Q: What does TASK give for a Ga vacancy near the interface of Al2SiO5 on GaN(0001) (4.1 Å into the GaN from interface 2, the N face, (000-1), of GaN against Al2SiO5, at a site bonded to 4 N) (remark: one site in one model; a nearby site is lower; a lower state of another sort isn't counted; the same calculation in HSE06 missed its lab check)?
A: The effective correlation energy U (charge -2) is 0.41 eV.

Task: estimate the hybrid DFT (HSE06) result for an O vacancy near the interface of amorphous La2O3 on amorphous SiO2 (6.1 Å into the amorphous La2O3 from interface 1, at a site bonded to 4 La) (remark: one site in one model; a nearby site is lower; a lower state of another sort isn't counted; includes a wider rearrangement of the stack; not converged with the cell's size; a lower structure may be missing; this method missed its lab check).
Answer: effective correlation energy U (charge +1) 0.67 eV

Q: What does HISS give for near-interface N vacancy in Si₃N₄/Si(111) (distance to interface 1 = 3.2 Å, in a-Si₃N₄, Si coordination number 3) (remark: one site in one model; the same calculation in HSE06 missed its lab check)?
A: The effective correlation energy U (charge 0) is 0.76 eV.

Q: What does hybrid DFT (HSE06) give for Ga-site Cu near the a-Al₂O₃/a-InGa₃Zn₂O₈ interface (distance to interface 1 = 0.4 Å, in a-InGa₃Zn₂O₈, O coordination number 4) (remark: one site in one model; includes a wider rearrangement of the stack; not converged with the cell's size; its depth differs with its charge)?
A: The effective correlation energy U (charge +2) is 1.14 eV and the effective correlation energy U (charge +1) is -0.93 eV.

Q: What does DFT (r2SCAN) give for Ga on Hf's site near the interface of amorphous HfO2 on amorphous InGaZn4O7 (2.1 Å into the amorphous HfO2 from interface 2, at a site bonded to 8 O) (remark: one site in one model; involves a charge at which the stack's own anions bond to each other; the same calculation in HSE06 missed its lab check)?
A: The effective correlation energy U (charge +1) is 1.02 eV and the effective correlation energy U (charge 0) is -0.69 eV.

Task: estimate the HISS result for O_i near the a-SiO₂/a-InGaZnO₄ interface (in a-InGaZnO₄, 5.7 Å from interface 1, bonded to 1 In, 1 O and 1 Zn for q = +2, to 2 Ga, 1 In and 1 Zn for q = -2) (remark: one site in one model; the defect moves or rebonds away from this site; not converged with the cell's size; an unsure charge correction; its depth differs with its charge; the same calculation in HSE06 missed its lab check).
Answer: effective correlation energy U (charge +1) -0.45 eV

Q: What does hybrid DFT (HSE06) give for interstitial O in amorphous In-Ga-Zn oxide (In:Ga:Zn = 1:2:1) (at a site where it rests at charge 0 as a peroxide ion, with O bonded to In at 2.11 Å, In at 2.21 Å, and O bonded to Zn at 2.03 Å, Zn at 2.21 Å, In at 2.25 Å) (remark: a learned potential made the glass; not checked against measurements, and a related check on crystals missed; a single hole may be bound too weakly; one site in one model)?
A: The effective correlation energy U is -1.31 eV.

Q: What does TASK give for a missing Ga atom near the Al₂O₃/Ga-terminated GaAs(001) interface (0.8 Å from interface 1 toward the GaAs bulk, top cation-terminated (001) GaAs/Al₂O₃ boundary, bonds to 2 As + 2 O) (remark: one site in one model; includes a wider rearrangement of the stack; not converged with the cell's size; the same calculation in HSE06 missed its lab check)?
A: The effective correlation energy U (charge 0) is -0.17 eV.

Task: estimate the HISS result for Ga-vacancy defect near the interface of a pseudomorphically strained Al₀.₂₅Ga₀.₇₅N epilayer on GaN(0001) (Al₀.₂₅Ga₀.₇₅N side, 1.6 Å from interface 1, adjacent GaN (0001) with Ga polarity, 4 N bonded site) (remark: one site in one model; the same calculation in HSE06 missed its lab check).
Answer: effective correlation energy U (charge -1) 0.51 eV and effective correlation energy U (charge -2) 0.54 eV

Task: estimate the HISS result for Si substituting for C close to the interface between SiO₂ and 4H-SiC(11̄00) (5.6 Å inside the 4H-SiC as measured from interface 1, site with 4 bonds to Si) (remark: one site in one model; the same calculation in HSE06 missed its lab check).
Answer: effective correlation energy U (charge +1) 0.58 eV

Q: What does hybrid DFT (HSE06) give for In-site Mg near the a-HfO₂/a-In₃GaZn₂O₈ interface (distance to interface 2 = 1.1 Å, in a-In₃GaZn₂O₈, O coordination number 6) (remark: one site in one model; involves a charge at which the stack's own anions bond to each other; not converged with the cell's size; this method missed its lab check)?
A: The effective correlation energy U (charge 0) is -0.74 eV.

Q: What does TASK give for V_Si near the interface of ZrO₂-capped SiO₂ on Si(001) (Si side of interface 1 (upper Si(001) face adjoining SiO₂), depth 7.2 Å, site with 4 Si neighbors) (remark: one site in one model; a nearby site is lower; a lower state of another sort isn't counted; the same calculation in HSE06 missed its lab check)?
A: The effective correlation energy U (charge +1) is 0.42 eV.

Q: What does HISS give for Ga-vacancy defect near the interface of a pseudomorphically strained Al₀.₅Ga₀.₅N epilayer on GaN(0001) (interface 2: N-polar GaN(0001̄) in contact with Al₀.₅Ga₀.₅N, site 1.0 Å into Al₀.₅Ga₀.₅N with 4 N neighbours) (remark: one site in one model; the same calculation in HSE06 missed its lab check)?
A: The effective correlation energy U (charge -1) is 0.61 eV and the effective correlation energy U (charge -2) is 0.39 eV.

Q: What does hybrid DFT (HSE06) give for a near-interface H interstitial at Si₃N₄ on GaN(11̄00) (on the a-Si₃N₄ side, 1.3 Å from interface 2, bonds: 1 N at charge +1, 1 Si at charge -1) (remark: one site in one model; the H stays a proton, with its electrons on the stack's own atoms; its depth differs with its charge; this method missed its lab check)?
A: The effective correlation energy U (charge 0) is -2.68 eV.

Q: What does TASK give for H_i near the a-HfO₂/a-In₂O₃ interface (on the a-HfO₂ side, 3.4 Å from interface 1, bonds: 1 O at charge +1, 2 Hf at charge -1) (remark: one site in one model; not converged with the cell's size; its depth differs with its charge; the same calculation in HSE06 missed its lab check)?
A: The effective correlation energy U (charge 0) is -5.13 eV.

Q: What does HISS give for a near-interfacial C_i defect in the Al₂O₃-on-4H-SiC(0001) structure (a-Al₂O₃ on 4H-SiC(0001̄), C face, interface 2, 0.5 Å into the Al₂O₃, neighbours 1 C, 3 Si at q = +2, 2 Al, 1 C, 1 Si at q = -4) (remark: one site in one model; includes a wider rearrangement of the stack; its depth differs with its charge; the same calculation in HSE06 missed its lab check)?
A: The effective correlation energy U (charge +1) is -0.46 eV.

Q: What does hybrid DFT (HSE06) give for interstitial H near the Ge(001)/Al₂O₃ interface (2.2 Å into the Ge from interface 2, the lower (001) face of Ge against Al2O3, bonded to 1 O at charge +1, bonded to 1 Ge at charge -1) (remark: one site in one model; its depth differs with its charge; this method missed its lab check)?
A: The effective correlation energy U (charge 0) is -1.42 eV.

Task: estimate the hybrid DFT (HSE06) result for V_O defect in the interface region of a-HfO₂ on a-Al₂O₃ (distance to interface 1 = 4.1 Å, in a-Al₂O₃, Al coordination number 3) (remark: one site in one model; a nearby site is lower; a lower state of another sort isn't counted; not converged with the cell's size; a lower structure may be missing; this method missed its lab check).
Answer: effective correlation energy U (charge +1) -0.46 eV

Task: estimate the TASK result for a Si vacancy near the interface of Al2O3 on Si(001) (4.6 Å into the Si from interface 1, the upper (001) face of Si against Al2O3, at a site bonded to 4 Si) (remark: one site in one model; a nearby site is lower; a lower state of another sort isn't counted; includes a wider rearrangement of the stack; not converged with the cell's size; the same calculation in HSE06 missed its lab check).
Answer: effective correlation energy U (charge +1) 0.02 eV and effective correlation energy U (charge 0) 1.23 eV

Task: estimate the TASK result for an In vacancy near the interface of Al2O3 on In-terminated InP(001) (6.5 Å into the InP from interface 1, the upper cation-terminated (001) face of InP against Al2O3, at a site bonded to 4 P) (remark: one site in one model; the defect moves or rebonds away from this site; the same calculation in HSE06 missed its lab check).
Answer: effective correlation energy U (charge -1) -0.64 eV and effective correlation energy U (charge -2) 0.17 eV

Q: What does TASK give for V_Si near the interface of HfO₂-capped SiO₂ on Si(001) (Si side of interface 1 (upper Si(001) face adjoining SiO₂), depth 3.0 Å, site with 4 Si neighbors) (remark: one site in one model; a nearby site is lower; a lower state of another sort isn't counted; not converged with the cell's size; the same calculation in HSE06 missed its lab check)?
A: The effective correlation energy U (charge 0) is 0.70 eV and the effective correlation energy U (charge -1) is 0.13 eV.

Q: What does TASK give for the Ge interstitial near the interface between HfO₂/SiO₂ and Si₀.₇₅Ge₀.₂₅(001) strained to Si (0.9 Å into the Si0.75Ge0.25 from interface 4, the lower (001) face of Si0.75Ge0.25 against SiO2, bonded to 3 O at charge +2, bonded to 2 Si at charge -1) (remark: one site in one model; the same calculation in HSE06 missed its lab check)?
A: The effective correlation energy U (charge 0) is 1.77 eV.

Task: estimate the HSE06+D3(BJ) result for interstitial H near the interface of amorphous HfO2 on monolayer WSe2 (5.6 Å into the amorphous HfO2 from interface 2, bonded to 1 O at charge +1, bonded to 3 Hf at charge -1) (remark: one site in one model; this method missed its lab check).
Answer: effective correlation energy U (charge 0) -3.74 eV

Task: estimate the hybrid DFT (HSE06) result for interstitial O near the interface of amorphous ZrO2 on amorphous Al2O3 (0.2 Å into the amorphous Al2O3 from interface 2, bonded to 1 Al + 1 O + 2 Zr at charge 0, bonded to 1 Al + 2 Zr at charge -2) (remark: one site in one model; not converged with the cell's size; this method missed its lab check).
Answer: effective correlation energy U (charge -1) -0.67 eV